Computed values

## W30Si45N25 in amorphous form, melt-quenched
DFT (PBEsol) results
remark: not fully relaxed; a learned potential made the glass
min. N–N NN distance: 2.38 angstrom
shortest N–W distance: 1.83 angstrom
shortest N–Si distance: 1.68 angstrom
min. W–W NN distance: 2.53 angstrom
shortest W–Si distance: 2.35 angstrom
min. Si–Si NN distance: 2.26 angstrom